Calculations on Ga$_{4}$PtPdY$_{2}$ in #38 with DFT (r2SCAN) yield a states at Fermi level with spin-orbit coupling of 0.36 per eV per atom.
Calculations on full-Heusler SnPt$_{2}$Sc with DFT (r2SCAN) yield a states at Fermi level with spin-orbit coupling of 0.48 per eV per atom.
With r2SCAN+rVV10, we obtain for RuLaSb$_{2}$ in #129 a states at Fermi level with spin-orbit coupling of 0.43 per eV per atom.
Calculations on CoPt9Zn2 in P4/mmm with DFT (r2SCAN) yield a states at Fermi level with spin-orbit coupling of 0.76 per eV per atom and a cohesive energy with spin-orbit coupling of 4.76 eV/atom.